In<sub>3</sub>GaTe<sub>2</sub>S<sub>2</sub> [Pm, monoclinic] / r2SCAN meta-GGA (remark: doubtful) / hole effective mass m<sub>h</sub>* harmonically averaged over directions: 0.361 m₀
ordered Zr<sub>0.75</sub>Ti<sub>0.25</sub>S<sub>2</sub>, neutral S vacancy defect (next to 3 Zr) in a sheet, 36-atom cell / r2SCAN meta-GGA / thickness excluding van der Waals radii: 3.160 Å / average nearest-neighbor outward relaxation at the defect site: 0.375 Å / max. displacement of host atoms: 0.380 Å
Zr<sub>3</sub>RhPd<sub>2</sub>Al<sub>3</sub> [P-62m, hexagonal], (10-10) facet, 18.5 Å film / HSE06 hybrid DFT / theoretical bandgap: 0.00 eV
MnP-type PdSi [Pnma] / SOGGA / density of states within about 0.4 eV of the Fermi energy: 0.284 states/eV per atom
CsFeGaF6 [P312], (11-20) surface, 5.4 Å film / DFT-LDA / maximum atom-resolved spin moment: 3.606 μB
WMn<sub>2</sub> [Fd-3m, cubic], Cr atom occupying a Mn lattice site, 1 in 16 / optB86b-vdW / density of states within about 0.4 eV of the Fermi energy: 1.315 states/eV per atom
Cs2SnCl4Br2 [I4/mmm], (100) surface, 7.5 Å film / DFT (PBEsol) / surface energy per unit area: 0.09 J m⁻²
HfIrIn [P-62m, hexagonal], (10-10) facet, 8.8 Å film / HSEsol / theoretical bandgap: 0.00 eV